DFT results

DFT-PBEsol run on PrAu3In2 (P6_3/mmc) finished: ΔH_f = -0.5 eV atom⁻¹
r²SCAN+U run on Nb2VO4 (Pnnm) (remark: without LO-TO splitting) finished: ω_max(Γ) = 716 cm^-1
DFT-r2SCAN run on CuAl2S4 (Fd-3m), (311) surface finished: γ_surf = 0.4 J/m^2
DFT-r2SCAN run on C1b MgAgAs, (100) surface plane finished: γ_surf = 0.6 J/m^2
phonons alone in r²SCAN, at 300 K run on La2Cu3Ga5 (P4mm) finished: r2SCAN electron mean free path at room temperature = 6.8 nm
r²SCAN+rVV10 run on K3As6P (P41) finished: density = 3.25 g cm⁻³, formation energy ΔE_cp relative to the most competing phases = 24 meV atom⁻¹, cohesive energy = 2.90 eV atom⁻¹
DFT-r2SCAN run on AgAu4I5 (C2) finished: shear modulus G = 4 GPa, elastic modulus (E) = 11 GPa
revTPSS run on Sc2Fe3Al (R-3m) finished: magnetic moment = 0.6 μ_B/atom
r²SCAN+rVV10 run on LiPtSbS3 (P212121) finished: magnetic moment = 0.0 μ_B/atom
DFT-r2SCAN run on W12O32N (Amm2) finished: V/N = 14 Å³ per atom
DFT-r2SCAN run on Mg5Sc2O8 (I4/mmm) finished: computed electronic band gap = 3.6 eV
DFT-r2SCAN run on SrHg3Ti4O12 (Im-3), (411) surface finished: γ_surf = 1.1 J/m^2